Computed values

Crystal  Symmetry  Functional  Hole eff. mass (directional harmonic avg.) [m0]  G$_{H}$ [GPa]  Modulus of elasticity (Hill average) [GPa]  max. Γ phonon freq. (computed cell) [cm⁻¹]  ΔE$_{mix}$ vs. I-42m AgZn$_{2}$AlS$_{4}$ and I-42m AgCd$_{2}$AlS$_{4}$ [meV/atom]  Voigt-Reuss-Hill Poisson ratio ν$_{VRH}$
AgZnCdAlS$_{4}$  I-4  DFT-PBEsol  0.526  23.24  62.95  425.6  -1.959  0.354